With r2SCAN, we obtain for La3CuZrS7 in P63, hexagonal (+2.4% biaxial strain in the (10-10) plane) a directional harmonic mean hole mass ⟨1/mh*⟩⁻¹ of 1.814 m0, a strain energy per atom of 5.504 meV per atom and a direction-averaged in-plane stress σip (positive for tension) of 1.456 GPa.